Simulation summary

GFN1-xTB (tight binding) run on orthorhombic Ge2Si7C (Imm2, No. 44) (remark: doubtful: the gap is so narrow that the bands may be crossed or inverted) finished: calculated band gap = 0.11 eV
HSE06+D3(BJ) run on trigonal Hf2Zr2NbS10 (P3m1, No. 156), (0001) in-plane biaxial strain of +1%, no out-of-plane cell relaxation finished: calculated band gap = 0.00 eV